Calculated properties

Formula	Symmetry	Case	Theory	Remark	Result
gaseous SiOF	-	name: fluorooxosilicon	binary-encounter-Bethe (BEB) theory on Hartree-Fock orbitals with an ωB97M-V threshold	not checked against measurements	total electron-impact ionization cross section at 12 eV 0.0547 Å²; total electron-impact ionization cross section at 15 eV 0.396 Å²; total electron-impact ionization cross section at 20 eV 1.25 Å²; total electron-impact ionization cross section at 30 eV 2.79 Å²; total electron-impact ionization cross section at 50 eV 4.27 Å²; total electron-impact ionization cross section at 70 eV 4.78 Å²
α-cristobalite SiO2(101) with 2.4 OSiMe3 and 2.4 OH per nm²	-	F atom (bonded to Si of the surface; one of 2 alike) of reacted ClF3 (split into CH3Cl (with CH3 from the slab, with no bond to the surface), CH3F (with CH3 from the slab, with no bond to the surface) and 2 × F (on Si)), coverage 0.61 per nm²	PBEsol ΔSCF on r2SCAN+rVV10 geometries	not checked against measurements; one of several forms of this termination; other products may be lower	core-level F 1s binding-energy shift (relative to F bonded to Cl in gaseous ClF3, the mean over its unlike such atoms) -2.27 eV
an antiparallel bilayer of ZrS2 on GaSe sliding from AbbA BaC to AbbA CbA stacking	-	sites lettered from the bottom, anions in capitals, strained to a common lattice	r2SCAN+rVV10	not checked against measurements	sliding barrier (out of AbbA CbA stacking) 19.31 meV per unit cell; sliding barrier per area (out of AbbA CbA stacking) 1.616 meV/Å²; sliding barrier (out of AbbA BaC stacking) 8.15 meV per unit cell
rock salt ZrAs	-	DFT-r2SCAN optimised crystal structure	LAK + Boltzmann transport with a constant relaxation time	the same calculation in r2SCAN missed its lab check on Hall coefficients for a constant mean free path; the lattice has imaginary phonons at 295 K in one or more functionals	ordinary weak-field Hall coefficient at 295 K (negative if electron-like) -2.25 ×10⁻¹⁰ m³/C
gaseous FeO(OH)⁺	-	quintet, cation of: hydroxooxoiron	B2GP-PLYP-D3(BJ)//ωB97X-D3(BJ)	the triplet is spin-contaminated, so the true gap may differ much; spin-contaminated; an electronic state is unsure	electronic energy of the triplet relative to the quintet 0.19 eV
CH3* on Pt(111)	-	surface cell area 1.29 nm²	RPBE//rev-vdW-DF2	-	mean adsorption energy per adsorbate (negative if bound) (10.1 per nm²) -1.14 eV; mean adsorption energy per adsorbate (negative if bound) (10.9 per nm²) -0.97 eV
rutile SnO2	P4_2/mnm	Ni atom occupying a Sn lattice site, charge 0, atom: Sn with 6 O at 2.05 to 2.07 Å, 4.8 Å from the defect	r2SCAN ΔSCF	such values missed their lab check, which had only other elements	core-level Sn 3d binding-energy shift (relative to the perfect crystal) -0.04 eV; initial-state part of the Sn 3d shift (relative to the perfect crystal) -0.03 eV; final-state (screening) part of the Sn 3d shift (relative to the perfect crystal) -0.01 eV
gaseous RuEt	-	name: ethylruthenium	ωB97M-V without VV10//ωB97X-D3(BJ)	not checked against measurements; a species has a lower, rearranged form	mean static electronic polarizability 11.5 Å³
antipolar orthorhombic (Pbca) ZrO2 with Ce on 6.25% of the cation sites	-	clamped to the polar phase's (001) plane at 0% biaxial strain, in its own lowest orientation, one quasi-random Zr30Ce2O64 cell	r2SCAN meta-GGA	not checked against measurements	energy relative to the polar Pca21 film -4.5 meV per formula unit
surface decomposition of SiBrI2* to SiBrI* + I* on the Si termination of NbSi2(10-12)	-	-	optB88-vdW//rev-vdW-DF2	the same calculation in rev-vdW-DF2 missed its lab check	activation barrier from the adsorbed reactant 0.07 eV
the gas-phase insertion HfCl4 + SiH2 → Hf(SiH2Cl)Cl3	-	-	PW6B95-D3(BJ)//ωB97X-D3(BJ)	the same calculation in ωB97M-V missed its lab check on transition metals' reaction enthalpies; the bond is only partly broken in the product	reaction enthalpy at 298 K -134.3 kJ/mol
3C-SiC	F-43m	F atom occupying a C lattice site, 3C polytype, charge +2, spin 1/2, about C3v symmetry, nucleus: C with 4 Si at 1.87 to 1.89 Å, 4.53 Å from the atom with the most spin, mean of 3 alike	r2SCAN on HSE06 geometries	probably depends on the cell's size; in a test radical the isotropic part was over 25% off the all-electron value	isotropic ¹³C hyperfine coupling a 16.2 MHz; axial ¹³C hyperfine coupling b (A∥ = a + 2b) 0.25 MHz